Simulation summary

Cu(111) surface carrying 13.7 adsorbed oxygen atoms per nm², with no termination before adsorption, A = 0.66 nm² per surface cell by r2SCAN+rVV10 (remark: a rebuilt layer, which a real surface needn't reach; from a provisional projection) => mean ICOHP before the modification step for the back bonds to copper that remain intact, at a lifted surface copper atom bonded to 2 of the added oxygen atoms -0.92 eV, average back-bond ICOHP after modification (intact bonds to Cu only, lifted surface Cu coordinated to 2 added O) -0.36 eV